Compound, Symmetry, Case, Method, Remark, Result
Ru4CoNiAl6, "Cmmm, orthorhombic", "+2% (001) biaxial strain, out-of-plane dimension fixed", PBEsol, -, mean nearest-neighbor separation 2.553 Å; shortest Ni nearest-neighbour distance 2.587 Å; d_max from Ni to its first coordination shell 2.993 Å
Ca2TiSnO6, "I4/m, tetragonal", -, PET-OMat-S+D3(BJ) (machine-learned potential), -, V/N 12.0 Å3/atom
InGa3S4, P3m1, -, LDA, -, calculated Eg (direct) 1.099 eV
Hf4CN3, "Pm-3m, cubic", at the lattice parameters of Nb4CN3, r2SCAN, -, mean nearest-neighbor separation 2.214 Å; ⟨d⟩ from the Hf site to its 6 NNs 2.214 Å
TiRu2NbO8, "Cmmm, orthorhombic", -, PBEsol, doubtful, enthalpy of formation -1.97 eV per atom
Ba2MnFeO6, "P4/mmm, tetragonal", [100] axis strained uniaxially by -0.8%, PBEsol, "doubtful: differences from other cells or methods may come from unequal k-meshes, smearings or other settings", maximum local spin moment 2.802 μB
CoBi, P63/mmc, -, PET-OMat-S (machine-learned potential), -, G_VRH 44.89 GPa; E_Hill 115.1 GPa; c11 128.7 GPa; c12 54.16 GPa; c13 72.08 GPa; c33 143.7 GPa
WNbC, R3m, on the lattice of WMoC, LDA, -, "near-Fermi-level density of states (DOS, window half-width ≈ 0.2 eV) 0.579 states/eV per atom; avg. Fermi velocity vF 5.471 10⁵ m/s"